Calculations on rutile TiO₂ with 1 Ti replaced by Mg and 1 oxygen vacancy in a supercell of 8 formula units (lowest arrangement found, (101) film clamped to the lattice of MoO2, space group P1) with DFT (LDA) (remark: not checked against measurements; for one orientation of the dopants; the film keeps a shear from its dopants' order) yield a strain imposed on the film's plane through the basal lattice constant (positive if tensile) of 5.46 % and a strain imposed on the film's plane through lattice constant c (positive if tensile) of -6.57 %.